DFT (r2SCAN) gives BeZr2O5 (space group P21/c) a net magnetic moment μ of 0.0 μB per atom. DFT (r2SCAN) gives AlMnTa (space group Cmcm, No. 63) a net magnetic moment μ of 0.0 μB per atom. DFT (r2SCAN) predicts that AlScCO (space group R3̄m, No. 166) has a net magnetic moment μ of 0.0 μB per atom. r2SCAN+rVV10 predicts that TaScO₃S (space group P2/c, No. 13) has a net magnetic moment μ of 0.0 μB per atom.